[r2SCAN+U with the gap of HSE06, with independent particles] Mn2VO5 (C2/c): optical constant k of the film at 365 nm = 0.37, 365 nm refractive index (RI) of the film = 2.72
[r2SCAN, with independent particles] SrCu9Zn2 (I41/amd): optical constant k of the film at 365 nm = 2.66, 365 nm refractive index (RI) of the film = 1.37
[r2SCAN, with independent particles] Sc4Pt2In5 (Pbam): optical constant k of the film at 365 nm = 2.79, 365 nm refractive index (RI) of the film = 2.25
[r2SCAN+rVV10, with independent particles] Y2PdSb2 (P-4m2): optical constant k of the film at 365 nm = 1.93, 365 nm refractive index (RI) of the film = 2.96
[r2SCAN+rVV10, with independent particles] AcHg2In (Fm-3m): optical constant k of the film at 365 nm = 3.33, 365 nm refractive index (RI) of the film = 1.65
[r2SCAN+rVV10, with independent particles] 1T-cobalt ditelluride: optical constant k of the film at 365 nm = 2.14, 365 nm refractive index (RI) of the film = 2.42
[r2SCAN, with independent particles] ScFe4Si2 (Pnnm): optical constant k of the film at 365 nm = 2.42, 365 nm refractive index (RI) of the film = 2.27
[r2SCAN, with independent particles] cubic PuAl3: optical constant k of the film at 365 nm = 2.97, 365 nm refractive index (RI) of the film = 2.51